DFT results

hydroxylated m-HfO2(-111) with 2.3 terminal and 2.3 bridging OH groups per nm², band of the bend of OH bonded to two Hf (the highest in wavenumber of 5 such; one mode per cell) at the reacting site after the step O-H* + TiCl4 → O-TiCl3* + HCl, cell area 1.3 nm² | DFT-PBEsol (remark: not checked against measurements; the product may have lower forms; rough, from few k-points) | infrared intensity (per cell, summed over both in-plane directions) 120 km/mol
β-Si3N4(0001) with NH2 and NH coverages of 6.0 and 6.0 nm⁻², band of the symmetric N-H stretch of weakly hydrogen-bonded NH2 bonded to Si (4 modes per cell) at the reacting site before the step N-H* + HfCl4 → N-HfCl3* + HCl, cell area 1.5 nm² | r²SCAN+rVV10 (remark: not checked against measurements) | infrared intensity (per cell, field normal to the surface) 0.0 km/mol